First-principles data

At the r2SCAN meta-GGA level, a pair made of a W-on-Mo substitution and a C-on-S substitution in molybdenite (moly disulfide) (P6_3/mmc, #194) (2H polytype, at the measured lattice, charge 0) (remark: such values missed their lab check, which had only other elements) shows an initial-state S 2p binding-energy shift from the perfect crystal (one atom 2.3 Å from the defect's centre) of 0.08 eV, an initial-state Mo 3d binding-energy shift from the perfect crystal (mean over 2 atoms 2.4 Å from the defect's centre) of -0.19 eV, an initial-state S 2p binding-energy shift from the perfect crystal (mean over 2 atoms 2.6 Å from the defect's centre) of -0.01 eV, an initial-state S 2p binding-energy shift from the perfect crystal (mean over 2 atoms 3.1 Å from the defect's centre) of -0.04 eV, an initial-state Mo 3d binding-energy shift from the perfect crystal (mean over 2 atoms 3.3 Å from the defect's centre) of -0.06 eV and an initial-state S 2p binding-energy shift from the perfect crystal (one atom 3.4 Å from the defect's centre) of -0.04 eV.